{"formula": "W3Mo", "sg": "C2/m", "xc": "HSE06", "density of states within about 0.4 eV of the Fermi level [states/eV per atom]": 0.360}
{"formula": "YScPt2", "sg": "Fm-3m", "case": "Hf substituting for Sc, 1 in 8", "xc": "WC", "density of states within about 0.4 eV of the Fermi level [states/eV per atom]": 0.631}
{"formula": "Pd7AgSe2", "sg": "I4/mmm", "case": "neutral Pd vacancy (11-fold site), 30-atom cell", "xc": "r²SCAN+D3(BJ)-ATM", "density of states within about 0.4 eV of the Fermi level [states/eV per atom]": 0.629}
{"formula": "Ir2Si", "sg": "Pnma", "xc": "AM05", "density of states within about 0.4 eV of the Fermi level [states/eV per atom]": 0.495}
{"formula": "Zr2Pt3NiSi4", "sg": "P-4m2", "xc": "PBEsol", "density of states within about 0.4 eV of the Fermi level [states/eV per atom]": 0.400}
{"formula": "TiMoN2", "sg": "P63/mmc", "xc": "PBEsol", "density of states within about 0.4 eV of the Fermi level [states/eV per atom]": 0.403}
{"formula": "MoPt6Ni5", "sg": "Cmmm", "case": "Pt_Ni⁰ (site 3 of 3), 36-atom host supercell", "xc": "GAM", "density of states within about 0.4 eV of the Fermi level [states/eV per atom]": 1.183, "spin polarisation near the Fermi level [%]": -40.39, "net spin moment of the cell [μB]": 9.798, "largest spin moment on one atom [μB]": 0.748}
{"formula": "SrCa3Rh", "sg": "P-1", "case": "V_Rh⁰, 30-atom host supercell", "xc": "BEEF-vdW", "density of states within about 0.4 eV of the Fermi level [states/eV per atom]": 0.809}
{"formula": "Mo2V2STe7", "sg": "P3m1", "case": "Ta_V (6-fold site), substitution level 1/6", "xc": "rVV10", "density of states within about 0.4 eV of the Fermi level [states/eV per atom]": 0.461, "spin polarisation near the Fermi level [%]": 3.65, "net spin moment of the cell [μB]": 5.837, "largest spin moment on one atom [μB]": 1.185}
{"formula": "MgY3Pd4", "sg": "P4/mmm", "xc": "SG4", "density of states within about 0.4 eV of the Fermi level [states/eV per atom]": 0.527}
{"formula": "HfTaN2", "sg": "P-3m1", "case": "Ti_Hf, substitution level 1/9", "xc": "SOGGA", "density of states within about 0.4 eV of the Fermi level [states/eV per atom]": 0.420}
{"formula": "MnFeCoPt", "sg": "P4mm", "xc": "PBEsol", "density of states within about 0.4 eV of the Fermi level [states/eV per atom]": 1.175, "spin polarisation near the Fermi level [%]": 2.22, "shear modulus (Hill average) [GPa]": 89.36, "Young's modulus (Hill average) [GPa]": 229.6, "elastic constant C11 [GPa]": 284.9, "elastic constant C12 [GPa]": 60.71}
{"formula": "Sc12TiAl3", "sg": "P4/mmm", "case": "La_Sc (site 1 of 5), substitution level 1/24", "xc": "r2SCAN", "density of states within about 0.4 eV of the Fermi level [states/eV per atom]": 1.242}
{"formula": "ScMnFe4", "sg": "F-43m", "xc": "r²SCAN+rVV10", "density of states within about 0.4 eV of the Fermi level [states/eV per atom]": 1.128, "spin polarisation near the Fermi level [%]": -55.66, "largest spin moment on one atom [μB]": 3.817}
{"formula": "Ag9Zn2Al", "sg": "P4/mmm", "xc": "LDA", "density of states within about 0.4 eV of the Fermi level [states/eV per atom]": 0.288}
{"formula": "MnNi6Ga", "sg": "P4/mmm", "xc": "r²SCAN+rVV10", "density of states within about 0.4 eV of the Fermi level [states/eV per atom]": 0.624, "spin polarisation near the Fermi level [%]": -31.62, "largest spin moment on one atom [μB]": 3.605}